- La2CuSi (space group Pmmm): r²SCAN volume 25 Å³/atom
- ordered In0.25Al0.75P0.75As0.25 (space group Pmm2), at 1.5 GPa: GFN1-xTB (tight binding) volume 22 Å³/atom
- MoSe2 (space group P-6m2): rVV10 volume 23 Å³/atom
- TiHf2Ga (space group P4/mmm): PET-OMat-S (machine-learned potential) volume 19 Å³/atom
- BaLa2Ru (space group R3m): HSE volume 40 Å³/atom
- TaWMo2S8 (space group P3m1), +1.5% biaxial strain in the (0001) plane: GFN1-xTB (tight binding) (remark: doubtful: it relaxed to a cell whose proportions differ from the given one's by over 8%) volume 18 Å³/atom
- In2BNAs2 (space group Cm): r2SCAN+SOC volume 19 Å³/atom
- Hf2TiMnAl3 (space group P6mm): r2SCAN+rVV10 (remark: doubtful) volume 17 Å³/atom